Simulation summary

Zr2Ti2N3(110) surface (C2/m, no. 12), film thickness 9.0 Å | PET-OMAD-S (machine-learned potential) | surface formation energy: 2.53 J m-2
CaThI6 (C2/m, no. 12), sheet, number of layers: 3 | HISS+SOC | E_vac − E_CBM: 3.53 eV
AuAg4Al(010) surface (Cmmm, no. 65), film thickness 12.5 Å | HSE06 | electron work function: 4.22 eV
HP2-SiS2 | GW (G0W0@r²SCAN) | computed widest band gap in the vicinity of the Fermi level: 4.436 eV | computed HOMO-LUMO gap: 4.436 eV
Ru2Ni3Cu2 (R-3m) | PBEsol | ΔH_f: 0.14 eV per atom
C14 YOs2 | PBEsol | electronic density of states near the Fermi level (within about 0.4 eV): 0.930 states/eV per atom
NbMo3Se6Te2 (P3m1), neutral Se interstitial, 36-atom cell | rev-vdW-DF2 | electronic density of states near the Fermi level (within about 0.4 eV): 0.267 states/eV per atom
Zr2Rh2In (P4/mbm), (100) surface, 7.5 Å film | MGGAC | electron work function: 3.70 eV
In5P4Sb(100) surface (Imm2, no. 44), film thickness 8.5 Å | HSE06 | VBM depth below vacuum: 5.49 eV
MoCoNi2Si5(010) surface (Imm2, no. 44), film thickness 5.7 Å | LDA (remark: doubtful: it includes the strain energy of another functional's geometry) | surface formation energy: 2.09 J m-2
Ba3Au2Ge4 (C2/m), neutral Ge vacancy (next to 2 Au and 1 Ge), 27-atom cell | PBEsol | electronic density of states near the Fermi level (within about 0.4 eV): 0.558 states/eV per atom
MoOCl4 (I4, no. 79) | r²SCAN+rVV10 | volume: 22.8 Å3/atom
SrTa2O6 (P-31m) | HSE06 | computed electronic band gap: 6.10 eV; vs experiment: SrTa2O6 (orthorhombic, Pnma): band gap = 4.4 eV
MgAgP (F-43m), (110) surface, 8.6 Å film | r²SCAN | E_vac − E_CBM: 3.73 eV
Sc5Te8 (C2/m, no. 12), selenium replacing tellurium (Se_Te) (site 2 of 3), 1 in every 16 substituted | PBEsol | electronic density of states near the Fermi level (within about 0.4 eV): 0.273 states/eV per atom
MoN (P63/mmc, no. 194) | HSE06 | electronic density of states near the Fermi level (within about 0.4 eV): 0.299 states/eV per atom